When BaCuBiS3 [P21/m] (+1.5% [010] uniaxial strain) is calculated with DFT (r2SCAN), the average electron effective mass is 0.40 m₀. When LaFe4Al8 [I4/mmm] (-0.75% biaxial strain parallel to (001)) is calculated with DFT (PBEsol), the atomic volume is 14.5 Å³ per atom. When geikielite (MgTiO3) (-4.5% [0001] uniaxial strain) is calculated with PBEsol+DMFT, the largest long-lived d-shell local moment in the paramagnetic state is 0.000 Bohr magnetons and the largest equal-time local magnetic moment of any d shell is 1.167 Bohr magnetons. When Sr4AuIn3 [Pmm2] is calculated with SevenNet-0 (machine-learned potential), the VRH shear modulus G is 9.74 GPa, the polycrystalline Young's modulus (Hill) is 26.34 GPa, the ν_H is 0.352, the v_L (polycrystal) is 2.839 km s⁻¹, the polycrystalline shear wave velocity is 1.356 km s⁻¹ and the Debye characteristic temperature from elastic data is 138.8 K. We ran MACE-MPA-0 (machine-learned potential) on LaAlHfO5 [C2/c] and found that its VRH shear modulus G is 43.49 GPa, its polycrystalline Young's modulus (Hill) is 117.4 GPa, its ν_H is 0.350, its v_L (polycrystal) is 5.356 km s⁻¹, its polycrystalline shear wave velocity is 2.576 km s⁻¹ and its Debye characteristic temperature from elastic data is 362.6 K. We ran DFT (LDA) on ZrSiSe4 [I41/a] (remark: doubtful: it includes the strain energy of another functional's geometry) and found that its enthalpy of formation is -0.75 eV per atom. We ran DFT (r2SCAN) on L12 Pd3Sn [Pm-3m] and found that its reflectance (589 nm) is 68.86 %, its index of refraction n for 589 nm light is 3.047, its absorption index k at 589 nm is 4.771 and its absorption index k at 193 nm is 1.714. We ran hybrid DFT (HSE06) on InGaCrAlO6 [R3] (spins parallel) and found that its computed energy band gap is 3.96 eV. When C7H6N4Se3 [P-1] is calculated with r2SCAN+D3(BJ), the atomic volume is 12.8 Å³ per atom. We ran MS2 on YRu3AlSn [P6/mmm] and found that its density of states within about 0.4 eV of the Fermi energy is 1.039 states/eV per atom. We ran DFT (r2SCAN) on B4NP2Sb [Pm] and found that its atomic volume is 11.7 Å³ per atom. When ZrTa3Pt2Ge4 [P1] (P1 configuration, 44% heteroatomic pairs) is calculated with DFT (PBEsol), the enthalpy of formation is -0.47 eV per atom.